When Ag on ZnS(110) is calculated with r²SCAN, the areal energy density of the interface is 1.04 J/m^2.

When AlSb(001) covered by Sn is calculated with r²SCAN, the areal energy density of the interface is 0.226 J/m^2.